Calculated properties

We ran harmonic transition-state theory on RPBE//rev-vdW-DF2 on the reaction Al(C2H5)Br* → Al(C2H5)* + Br* on Al-terminated γ-TiAl(110) and found that its log10 of the forward rate coefficient in s⁻¹ at 200 °C is 11.2, its log10 of the forward rate coefficient in s⁻¹ at 300 °C is 11.4, its log10 of the forward rate coefficient in s⁻¹ at 400 °C is 11.5 and its common logarithm of the rate constant of the back reaction in s⁻¹ per site, at 300 °C and unit coverages is 11.6.

When the elementary step SiCl₃N(CH₃)₂* → N(CH₃)₂* + SiCl₃* on NiSi(111) with mixed Ni/Si termination is calculated with harmonic transition-state theory on rev-vdW-DF2 (remark: this method missed its lab check on barriers; only an estimate, as no saddle converged; further bonds break past the saddle), the log10 of the forward rate coefficient in s⁻¹ at 200 °C is 3.9, the log10 of the forward rate coefficient in s⁻¹ at 300 °C is 5.5, the log10 of the forward rate coefficient in s⁻¹ at 400 °C is 6.7, the common logarithm of the rate constant of the back reaction in s⁻¹ per site, at 300 °C and unit coverages is -5.8 and the log10 of the reactive sticking probability at 300 °C is -7.2.

We ran harmonic transition-state theory on optB88-vdW//rev-vdW-DF2 on SiI₃CH₃* → SiI₂CH₃* + I* on the Si-terminated tetragonal WSi₂(112) surface (remark: the same calculation in rev-vdW-DF2 missed its lab check on barriers) and found that its log10 of the forward rate coefficient in s⁻¹ at 200 °C is 10.3, its log10 of the forward rate coefficient in s⁻¹ at 300 °C is 10.8, its log10 of the forward rate coefficient in s⁻¹ at 400 °C is 11.1, its common logarithm of the rate constant of the back reaction in s⁻¹ per site, at 300 °C and unit coverages is -3.0 and its log10 of the reactive sticking probability at 300 °C is -0.1.

We ran harmonic transition-state theory on RPBE//rev-vdW-DF2 on the reaction Ir(acac)3* → Ir(CH3C(O)CC(CH3)O)(acac)2* + H* on Ir(111) precovered with 5.0 O per nm² (1.61 nm² cell, acac: acetylacetonate) (remark: may be too fast, as any rise to the separated fragments isn't counted; the reactant is unbound in this method, so this means little) and found that its log10 of the forward rate coefficient in s⁻¹ at 200 °C is 3.9, its log10 of the forward rate coefficient in s⁻¹ at 300 °C is 5.5 and its log10 of the forward rate coefficient in s⁻¹ at 400 °C is 6.6.